RbMnAsO in Pmc21 / r²SCAN shifted to the HSE06 gap / refractive index in the long-wavelength limit: 4.26 / electronic contribution to the dielectric constant: 18.1 / Δn(λ → ∞): 3.087 / birefringence at 589 nm: 0.657 / photon energy at which the direct absorption coefficient reaches 1 μm⁻¹: 0.67 eV / calculated blueshift of the absorption onset from the bandgap: 0.03 eV
Zr$_2$HfAs$_2$ in P4/mbm, no. 127 / DFT (r2SCAN) / calculated band gap: 0.0 eV
CdEu$_3$O in Pm$\bar{3}$m, no. 221 / r²SCAN+rVV10 / reflectance (λ = 450 nm): 41 % / reflectance (λ = 550 nm): 41 % / reflectance (λ = 633 nm): 40 % / reflectance (λ = 650 nm): 40 %
Cu$_2$Ba$_2$AsP in P$\bar{6}$m2, no. 187 / DFT (r2SCAN) / real part of the relative permittivity at 633 nm: 13 / imaginary relative permittivity (2nk) at 633 nm: 13